Simulation summary

[r2SCAN] interstitial H at the coincidence interface of C54 TiSi2(001) with Ta-terminated WC-type TaN(0001), 1 solute atom/1.38 nm², supercell matching 7:19 surface cells, rotation θ = 4.2°, ε(TaN) = -1.2%, -1.8%, with a < b < c (remark: this method missed its lab check; an idealized interface, with no sites tried inside the TaN; the host has moments that may be an artifact; the conductor would break within itself first): Rice-Wang change in the work of separation per solute atom (negative if embrittling) (solute on the TaN fracture surface) = -1.31 eV, change in the work of separation per area (solute on the TaN fracture surface) = -0.15 J/m²
[r²SCAN+rVV10] wurtzite Al0.67Sc0.33N with Lu on 8.33% of the cation sites, stress-free, one quasi-random Al28Sc16Lu4N48 cell (remark: not checked against measurements): lattice constant a = 3.319 Å, lattice constant c = 5.005 Å
[rev-vdW-DF2//r²SCAN+rVV10] aminated monoclinic HfO2(001), with 3.8 bridging NH2 and 3.8 bridging OH per nm², etch step *Hf + *OH + HI(g) → *Hf-I + H2O(g) (HI turning OH into H2O), 1.06 nm² cell (remark: not checked against measurements; the surface is metastable, as it has a lower form): adsorption energy before reaction (negative if bound) = -0.25 eV
[r²SCAN+rVV10//rev-vdW-DF2] the reaction SiH2CH2CHCH2* → SiHCH2CHCH2* + H* on Si-terminated NiSi2(111) (remark: the same calculation in rev-vdW-DF2 missed its lab check; the saddle is mainly another motion than the bond's breaking): activation barrier from the adsorbed reactant = 0.69 eV
[r²SCAN+rVV10] rocksalt MgO with 2 Mg replaced by Be in a supercell of 16 formula units, (111)-oriented film, +1% biaxial epitaxial strain, one SQS supercell, P1 symmetry, a_pc ≤ b_pc ≤ c_pc (remark: not checked against measurements): lattice constant a = 4.186 Å, lattice constant b = 4.186 Å, lattice constant c = 4.207 Å, volume per formula unit = 18.42 Å³, largest deviation of a cell angle from 90° = 1.1 degrees
[r²SCAN-D4/SMD//B3LYP-D4 with no outer waters and a literature proton hydration energy] the aqueous equilibrium [Ru(HSO4)(H2O)5]²⁺ ⇌ [Ru(SO4)(H2O)5]⁺ + H⁺, ligand, in any protonation state: sulfate (remark: the same calculation in ωB97M-V/SMD missed its lab check; the method's mean absolute error on like measurements is 4.0 log units): pKa at 25 °C = -11.3
[r2SCAN] wurtzite Al0.75Sc0.25N with In on 2.08% of the cation sites, stress-free, one quasi-random Al35Sc12InN48 cell, single domain (remark: not checked against measurements): elastic constant C11 = 327 GPa, elastic constant C12 = 143 GPa, elastic constant C13 = 126 GPa, elastic constant C33 = 254 GPa, elastic constant C44 = 103 GPa
[transition-state theory on optB88-vdW//r²SCAN+rVV10] amorphous Si3N4 with 4.3 NH2 and 4.3 NH per nm², tetrakis(dimethylamido)hafnium adsorbed on a full inhibitor layer of butanoic acid (bound by nPrCOOH + NH2* → C4H7O2* + NH3; 4.3 per nm²), less one molecule per cell,, 1.16 nm² cell (remark: not checked against measurements; one patch of a glass that a learned potential made; the slab has a lower form; with estimated vibrations): Arrhenius activation energy of molecular desorption (250 °C) = 0.86 eV, log10 of the rate constant of molecular desorption in s⁻¹ (150 °C) = 8.8, log10 of the rate constant of molecular desorption in s⁻¹ (250 °C) = 10.8, log10 of the rate constant of molecular desorption in s⁻¹ (350 °C) = 12.1
[transition-state theory on ωB97M-V//r²SCAN+rVV10 (no better than guessing on published processes)] Si(100)-(2×1) surface with two H per dimer (one on each atom) versus an amorphous SiO2 surface with 4.1 OH sites per nm², initial uptake of HfI4 with no inhibitor, partial pressure of the precursor: 10 Pa (remark: r2SCAN+rVV10 missed its lab check on sticking probabilities; first steps on ideal surfaces, not a film's selectivity; one patch of a glass that a learned potential made; the limits are for a further step that takes 1 s or no time; the reference surface relaxed to a lower form; the slab has a lower form; this approach missed its lab check on selectivity): lower limit of log10 of the uptake rate on H-terminated Si over that on SiO2 (150 °C) = -19.3, lower limit of log10 of the uptake rate on H-terminated Si over that on SiO2 (250 °C) = -16.7, lower limit of log10 of the uptake rate on H-terminated Si over that on SiO2 (350 °C) = -14.8, upper limit of log10 of the uptake rate on H-terminated Si over that on SiO2 (150 °C) = -11.4, upper limit of log10 of the uptake rate on H-terminated Si over that on SiO2 (250 °C) = -10.3, upper limit of log10 of the uptake rate on H-terminated Si over that on SiO2 (350 °C) = -9.5
[r²SCAN on r²SCAN+rVV10 geometries] Pca2_1 ZrO2 (100) slab in vacuum (4 cation layers), polar along c, each face carrying 2 H2O per 26 Å² surface cell (remark: not checked against measurements; sensitive to the arrangement of H): magnitude of the difference between its faces' vacuum levels = 0.01 eV
[HSE06] F replacing one Se atom in isolated 1L pentagonal PdSe2 (remark: such values missed their lab check): transition level above valence band (+1/0) = -0.13 eV, transition level below conduction band (+1/0) = 2.34 eV, transition level relative to the vacuum level (+1/0) = -6.10 eV, transition level above valence band (0/-1) = 1.73 eV, transition level below conduction band (0/-1) = 0.49 eV, transition level relative to the vacuum level (0/-1) = -4.25 eV
[r2SCAN] amorphous mixed oxide of indium, gallium and zinc in the atomic proportions 1:1:2, Zn atom (bonded to 4 O; 3.62 Å from the defect) at an O vacancy (charge 0; the missing O was bonded to 2 In and 2 Zn; nearest metals Zn at 1.7 Å, In at 2.0 Å, In at 2.1 Å, Zn at 2.4 Å and In at 3.2 Å) (remark: not checked against measurements; a learned potential made the glass; with the core hole its sign may differ): initial-state Zn 1s binding-energy shift (relative to its element's mean in the defect-free film) = 0.16 eV, initial-state Zn 1s binding-energy shift (relative to the same atom without the defect) = 0.02 eV
[ωB97M-V//ωB97X-D3(BJ)] Br⁺ elimination from AsHBr2⁺ in vacuum to yield AsHBr (remark: not checked against measurements): dissociation energy at 0 K = 4.54 eV
[LDA] rock-salt MgO with 1 Be for Mg in 16 formula units, (111) film clamped to the lattice of NbN, space group Cm, pseudocubic axes a ≤ b ≤ c (remark: not checked against measurements): lattice constant a = 4.259 Å, lattice constant b = 4.270 Å, lattice constant c = 4.270 Å, volume per formula unit = 19.36 Å³, largest deviation of a cell angle from 90° = 2.7 degrees
[harmonic transition-state theory on optB88-vdW//rev-vdW-DF2] the reaction CH2CH2OH* → CH2CHOH* + H* on Mo(110) (remark: the same calculation in rev-vdW-DF2 missed its lab check on barriers): log10 of the forward rate constant in s⁻¹ (200 °C) = 9.7, log10 of the forward rate constant in s⁻¹ (300 °C) = 10.2, log10 of the forward rate constant in s⁻¹ (400 °C) = 10.6, log10 of the backward rate constant in s⁻¹ (300 °C, per site at unit coverages) = 5.5
[ωB97M-V//ωB97X-D3(BJ)] gas-phase negative-ion formation process OsF + e⁻ → F⁻ + Os (remark: not checked against measurements; includes a large, rough spin-orbit shift): thermochemical threshold energy at 0 K = 1.03 eV
[PBE0-D3(BJ)] gas-phase reaction ZnH(NiPr2) → ZnH + NiPr2 (remark: not checked against measurements): bond dissociation enthalpy at 298 K = 286.8 kJ/mol, reaction entropy at 298 K and 1 bar = 163 J/(mol K)
[r²SCAN+rVV10//rev-vdW-DF2] SiO(ads) → O(ads) + Si(ads) on IrSi(011) (Si termination, cell axes b < a < c) (remark: the same calculation in rev-vdW-DF2 missed its lab check): activation barrier from the adsorbed reactant = 1.62 eV, energy of the transition state relative to the gas-phase reactant = -2.05 eV
[LAK on r²SCAN geometries] indium zinc oxide (amorphous, 5 In per 1 Zn), O atom (bonded to 3 In and 1 Zn; 2.91 Å from the defect) at an O vacancy holding one H (charge +1; as H on metal; the missing O was bonded to 4 In; nearest metals In at 2.2 Å, In at 2.3 Å, In at 2.5 Å, In at 2.7 Å and Zn at 2.9 Å) (remark: such values missed their lab check; a learned potential made the glass): quadrupole coupling C_Q of ¹⁷O = 4.76 MHz
[B3LYP-D4/C-PCM with 12 explicit outer waters] aqueous [Cu(C4H5NO4)(H2O)]⁻, T-shaped, singlet, ligand bound by 1 amine N and 1 carboxyl O; ligand, in any protonation state: L-aspartate: mean bond length from Cu to the ligand's amine N = 1.954 Å, mean bond length from Cu to the ligand's carboxyl O = 2.557 Å, mean bond length from Cu to water = 1.942 Å, number of hydrogen bonds donated to the outer waters = 3, number of hydrogen bonds accepted from the outer waters = 8
[DD-RSH-CAM] Pb2ZrTiO6 in R3m, No. 160, W incorporated on the Pb sublattice, Wyckoff 3a site, 9-fold coordinated by O, mean neighbour distance 2.77 Å (remark: a charge may not be stable): zero phonon line (hole capture at charge +3) = 2.80 eV, relaxation energy (hole capture at charge +3) = 1.49 eV, emission peak if radiative (hole capture at charge +3) = 1.30 eV, emission width at 300 K (hole capture at charge +3) = 0.77 eV
[LC-ωPBE-D3(BJ)/SMD//B3LYP-D4] the aqueous cleavage of the Si-N bond of Si(OH)3-NH2 (a cluster model of silicon nitride) by F⁻ with NH4⁺, 3 further explicit waters, etchant at 1 mol/L, its parts already together, an alternative to the lowest path found, associative path (remark: this method missed its lab check; ωB97M-V's Si-N barriers are far below those from measured etch rates): Gibbs energy barrier at 25 °C (largest rise from the reactants or any minimum reached first) = 44.5 kJ/mol
[r²SCAN+rVV10] acetic acid adsorbed on Si(100)-(2×1), with one Cl on each dimer atom, adsorbed without dissociation, 0.85/nm²: deformation energy of the surface = 0.27 eV, deformation energy of the adsorbate = 0.02 eV, interaction energy of the deformed adsorbate and surface = -0.59 eV, nonlocal dispersion term of the adsorption energy = -0.27 eV
[LAK + Boltzmann transport with a constant mean free path] Li2PdH2 in I4/mmm, r2SCAN structure (remark: the same calculation in r2SCAN missed its lab check; so anisotropic that a polycrystal's value can lie far from the mean): apparent carrier density from the size of the mean Hall coefficient at 295 K = 0.845 ×10²² cm⁻³, Hall mobility at 295 K per nm of mean free path = 1.80 cm²/(V s)